DFT results

Formula	System	Functional	Remark	Result
Si(001)-(2×1), bare except at the reaction site	reaction SbH2* → SbH* + H* (decomposition of an adsorbed fragment; the group's H moves to a surface Si atom that is three or more bonds from its site, and its Sb atom bonds to a surface Si atom that is bonded to its site) at the two atoms of one dimer (Si-SbH2 and Si-H), 2.36 nm² supercell	transition-state theory on RPBE//r2SCAN+rVV10	r2SCAN+rVV10 missed its lab check on barriers; a bare dimer is flat rather than buckled in some state; a spin crossing wasn't calculated; its electronic state is in doubt; the forward barrier counts from a state in which a bond has already changed	log10 of the rate coefficient in s⁻¹ for the barrier crossing out of an intermediate at 400 °C 7.4; log10 of the rate coefficient in s⁻¹ for the barrier crossing out of an intermediate at 600 °C 8.6; log10 of the rate coefficient in s⁻¹ for the barrier crossing out of an intermediate at 800 °C 9.3; log10 of the rate coefficient in s⁻¹ for the barrier crossing out of an intermediate at 1000 °C 9.8
diffusion of the pair of substitutional P and a vacancy on Si sites along the Σ11 (113)[1-10] symmetric tilt grain boundary in fluorite CoSi2	-	RPBE	not checked against measurements; a lower path may exist	ΔEm ([1-10]) 1.64 eV; ΔEm ([33-2]) 2.38 eV; lowest-direction migration energy relative to bulk -0.13 eV; migration barrier in the easiest direction minus the bulk's, plus the segregation energy -1.44 eV
the reaction Rh(MeCp)(chd)* → Rh(chd)* + (MeCp)* on Rh(111) precovered with 7.6 CO per nm²	1.57 nm² cell, chd: 1,3-cyclohexadiene	rev-vdW-DF2	the saddle is mainly another motion than the bond's breaking	Rh-C bond length in the transition state (breaking bond) 2.29 Å; absolute value of the transition-state imaginary frequency, frozen slab 23 cm-1; net QTAIM charge on the adsorbate in the transition state 0.70 e; change in forward activation energy on including zero-point energy -0.01 eV
two-HF pathway for Si–O cleavage in the Si(OH)F2-OSiH3 model of SiO2 in aqueous solution	3 additional explicit water molecules, 1 M preassociated etchant, associative pathway	ωB97M-V/C-PCM//B3LYP-D4	this method missed its lab check	free energy of the pre-reaction complex with respect to the isolated reactants at 25 °C 30.6 kJ mol⁻¹
aqueous oxidation of an edge Si(OH)F-Si linkage in an H-terminated 10-atom Si cluster that represents the (100) surface, by peracetic acid in the presence of HF	1 mol dm⁻³ preassociated etchant, 3 further water molecules treated explicitly, oxidation in more than one elementary step	r2SCAN-D4/SMD//B3LYP-D4	this method missed its lab check	free energy of the pre-reaction complex with respect to the isolated reactants at 25 °C 15.2 kJ mol⁻¹; free energy of intermediate 1 (adduct) at 25 °C with respect to the separated reactants 33.3 kJ mol⁻¹; ΔG(IM2) relative to isolated reactants (adduct, T = 25 °C) 32.4 kJ mol⁻¹; Gibbs energy of the third transition state relative to the separated reactants (Si-O forms, Si-Si breaks, O-O breaks and 4 H transfers, 25 °C) 24.5 kJ/mol; Gibbs free energy of the product complex relative to the separated reactants at 25 °C -503.3 kJ mol⁻¹
one Ir atom replacing one Si atom 4.5 Å under the Si-terminated (011) face of IrSi	cell edges b₀ < a₀ < c₀	rev-vdW-DF2	a whole plane shifted sideways, so it may depend on the slab's size	signed vertical distance of Ir above the clean slab's top atoms -4.44 Å; off-site relaxation distance of iridium 0.55 Å; distance of the iridium atom from the nearest neighboring iridium atom 2.50 Å; shortest Ir–Si distance 2.71 Å; Bader net atomic charge Q(Ir) -0.09 e; maximum host-atom displacement 0.69 Å
bare θ-TaN(0001), ending in Ta	O atom (in C2H5O; bonded to C, and to 3 Ta of the surface) of reacted EtOH (split into C2H5O (on Ta) and H (on Ta)), coverage 1.12 × 10¹⁴ cm⁻²	RPBE ΔSCF on r2SCAN+rVV10 geometries	not checked against measurements; the surface is metastable, as it has a lower form; other products may be lower	core-level O 1s binding-energy shift (relative to O bonded to H and C in gaseous EtOH, after adding the adsorbate-free surface's work function) -1.25 eV
the gas-phase ligand exchange NbH3F2 + BH3 → NbH4F + BH2F	-	ωB97M-V//ωB97X-D3(BJ)	not checked against measurements	298 K reaction enthalpy 79.3 kJ mol⁻¹; ΔG of reaction at 100 °C and 1 bar 70.1 kJ mol⁻¹; ΔG of reaction at 200 °C and 1 bar 67.6 kJ mol⁻¹; ΔG of reaction at 300 °C and 1 bar 65.2 kJ mol⁻¹; ΔG of reaction at 400 °C and 1 bar 62.8 kJ mol⁻¹
silicon-rich hydrogenated amorphous silicon nitride (SiN:H) with 13% H (modelled as Si52N56H16)	one NH3 molecule, at one cell's lowest site, centred 2.3 Å from the nearest atom of the undisturbed glass, closest contact H to H 1.85 Å, at rest	r2SCAN+rVV10	the glass is a bond-switching model; for the intact gas, which may also react with the glass	7th highest harmonic frequency of the guest (host atoms fixed) 840 cm-1; 8th highest harmonic frequency of the guest (host atoms fixed) 810 cm-1; 9th highest harmonic frequency of the guest (host atoms fixed) 420 cm-1; 10th highest harmonic frequency of the guest (host atoms fixed) 360 cm-1; 11th highest harmonic frequency of the guest (host atoms fixed) 350 cm-1; 12th highest harmonic frequency of the guest (host atoms fixed) 280 cm-1
low-cristobalite SiO2(101) covered with NH2 at an areal density of 4.9 nm⁻²	N atom (in C6H18N3Sn; bonded to 2 C and Sn; one of 3 alike) of the adsorbed product of the step N-H* + Sn(NMe2)4 → N-Sn(NMe2)3* + HNMe2, coverage 0.61 × 10¹⁴ cm⁻²	HSE06 ΔSCF on r2SCAN+rVV10 geometries	its lab check passed, but had no case like this; one of several forms of this termination; the surface is metastable, as it has a lower form; the product may have lower forms	N 1s core ionization energy (relative to the vacuum level of the surface with no adsorbate, calibrated using one experimental peak) 402.57 eV
2nd intermediate of H3O⁺-mediated acid hydrolysis of the Si–O bond of Si(OH)F2–OSiH3 (cluster model, SiO2) in aqueous solution	1 further explicit water, etchant at 1 mol/L, associative path; at this point: adduct	B3LYP-D4/C-PCM	-	Si–O_LG distance (LG: leaving group) 1.873 Å
shorted capacitor of (0001)-oriented wurtzite-type GaN with (001)-oriented, LaO-terminated LaNiO3 electrodes	thickness 8 cation planes, cubic perovskite LaNiO3 lattice-matched to the film, single-domain	PBEsol on r2SCAN+rVV10 geometries	the same calculation in HSE06 missed its lab check; an electrode reconstructed; an interface reacted; in GaN, electron barriers came out too high and hole barriers too low	electron barrier height for polarization directed away from the interface 1.22 eV; electron Schottky barrier height with polarization pointing toward the interface 0.33 eV; hole injection barrier at the electrode from which the polarization points away 0.70 eV; hole SBH at the interface on the head side of the polarization vector 1.59 eV
a shorted capacitor of polar (Pca21) HfO2 (001) between Mo(110) electrodes	8 cation planes thick, bcc Mo strained to fit the film, abrupt single-domain model, polarization counted from cubic fluorite, with 1 O removed for each outermost cation at its top interface	PBEsol with a finer k-mesh on r2SCAN+rVV10 geometries	not checked against measurements; an energy is sensitive to the k-mesh	net energy change on reversing the polarization from down to up 0.36 J/m^2
polar Pca2₁ phase of HfO2 with 18.8 cat.% Eu and compensating vacancies on 4.69% of O sites	cell and ions relaxed to zero stress, single Hf26Eu6O61 SQS cell, single-domain state, 1 along the long axis, 3 along P measured from the fluorite phase	HSE06	not checked against measurements; the polar phase is strongly distorted; a more distorted form of the stress-free polar phase is lower; functionals disagree widely	piezoelectric coefficient e33 -0.99 C/m2
amorphous In-Ga-Zn oxide (In:Ga:Zn = 3:1:2)	O atom (bonded to 2 In and 2 Zn; 3.04 Å from the defect) at an O vacancy (charge +2; the missing O was bonded to 2 In and 1 Zn; nearest metals Zn at 2.2 Å, In at 2.6 Å, In at 2.6 Å, Zn at 2.9 Å and In at 3.1 Å)	r2SCAN	such values missed their lab check; a learned potential made the glass	¹⁷O QCC (C_Q) -1.83 MHz; asymmetry parameter of the nuclear quadrupole interaction 0.71
monolayer SnSiSeTe in the SnS structure (Si, Se above, Sn, Te below)	structural relaxation initialized in a polar state	LDA	not checked against measurements; another form is lower than the polar one	lattice parameter in the armchair direction 4.554 Å; zigzag lattice constant 4.057 Å; height difference h between the uppermost and lowermost atomic planes 2.71 Å; armchair component of the polar cation displacement 0.421 Å; electrostatic potential offset of the upper vacuum from the lower vacuum -0.625 V